Calculated properties

[r2SCAN+rVV10] HfO₂ in non-crystalline form, reaction Hf-O + H2O → Hf-OH + H-O of one molecule with one Hf-O bond, one representative scissile bond (2.2 Å), attacked Hf centre bound to 6 O, leaving-group O bound to 4 Hf at 99°, 102° and 105° to the scissile bond (remark: a learned potential made the glass; other bonds change too; the attacked bond doesn't fully break): zero-point energy correction to the reaction energy (relative to the free gas and the empty glass) = 0.09 eV
[scalar-relativistic r2SCAN] an isolated pair of neutral Lu and Bi atoms, lowest electronic state found, classical scattering by the repulsive part of the potential, Lu striking Bi at rest, by laboratory energy (remark: not checked against measurements): nuclear stopping cross section at 184 eV = 548 eV Å², nuclear stopping cross section at 551 eV = 1060 eV Å², nuclear stopping cross section at 1837 eV = 2070 eV Å², nuclear stopping cross section at 5512 eV = 3620 eV Å²
[r²SCAN] amorphous In-Ga oxide (In:Ga = 1:1), O atom (neighbours In at 2.02 Å (which has 6 O), In at 2.15 Å (7 O), In at 2.16 Å (5 O), In at 2.30 Å (4 O); 3.28 Å from the defect) at an O vacancy holding one H (charge -1; as H on metal; the missing O was bonded to 3 In and 1 Ga; nearest metals In at 2.0 Å, Ga at 2.1 Å, In at 2.2 Å, In at 2.4 Å and Ga at 3.2 Å) (remark: not checked against measurements; a learned potential made the glass; it may ionize in a larger cell; metals trap two of the electrons, and in HSE06 such forms are almost never as stable as charge +1; without the cell's charged background, about 0.2 eV higher per unit of positive charge; with the core hole its sign may differ): initial-state O 1s binding energy relative to the average for oxygen in the defect-free film = -0.28 eV, defect-induced initial-state shift in the O 1s binding energy of the same atom = -0.45 eV
[HSE06 on r2SCAN+rVV10 geometries] substitutional Gd_Hf defect at the (100) 180° domain wall of Pca2_1 HfO₂, with the tetragonal pattern reversed and the polar layers in register, charge -1, defect at (0, 0, 0) of the non-polar parent's cell, one defect per 51 Å² of wall (remark: not checked against measurements; uncorrected for its images' field, which can attract the wall): defect–domain-wall binding energy (positive = attractive) = 0.216 eV, abs(ΔE) between the two domains = 0.003 eV